[r2SCAN] SrAl₄O₇ (C2/c, No. 15), uniaxial [010] strain of -1%: calculated band gap = 4.53 eV [experiment: SrAl4O7 (C2/c): optical gap 5.11 eV (powder, doped with 15% Dy3+, combustion synthesis, UV absorption)]
[PBEsol] YNi₄Al (Cmmm, No. 65): formation enthalpy = -0.52 eV per atom
[PBEsol] CdMg₄S₂Te₃ (Cm, No. 8): formation enthalpy = -0.92 eV per atom
[r²SCAN+rVV10] TiV₅ (C2/m, No. 12): density of states within about 0.2 eV of the Fermi energy = 1.633 states/eV per atom
[HSEsol] Pt₃TeSSe₄ (P3m1, No. 156), (0001)-plane biaxial strain: +2%, cell clamped out of plane: calculated band gap = 0.00 eV
[SevenNet-l3i5 (machine-learned potential)] ZrPtZn (Cmcm, No. 63): Hill-averaged shear modulus GH = 31.94 GPa, Hill Young's modulus EH = 88.58 GPa, ν_VRH = 0.386, vL (polycrystal) = 3.972 km s⁻¹, vt (polycrystal) = 1.709 km s⁻¹, Debye temperature (elastic) = 220.2 K
[r2SCAN] Ti2Ag (I4/mmm), -0.5% uniaxial strain along [001]: density of states within about 0.2 eV of the Fermi energy = 0.568 states/eV per atom, average electron speed at the Fermi level = 3.773 10⁵ m/s, strain energy = -0.030 meV per atom, uniaxial tensile stress (negative in compression) = -0.269 GPa
[PBEsol] Ba₂SrMg₂Sb₄ (C2/m, No. 12): bulk modulus B0 = 34 GPa
[PBEsol] MgScGa₂ (P4/mmm, No. 123) (remark: without LO-TO splitting): highest phonon wavenumber at q = 0 (without LO–TO splitting) = 303 cm-1
[PBEsol] CaAg₂In (Fm3̄m, No. 225), pressurized to 1.5 GPa: lowest optical-branch frequency at the BZ center (negative for an imaginary mode) = 75.90 cm-1
[r²SCAN+D3(BJ)] SnZnSe₂ (R3m, No. 160), pressurized to 4 GPa: lowest optical-branch frequency at the BZ center (negative for an imaginary mode) = 41.32 cm-1
[vdW-DF3-opt1] Sc₂SbBi (P6₃/mmc, No. 194), pressurized to 4 GPa: calculated band gap = 0.00 eV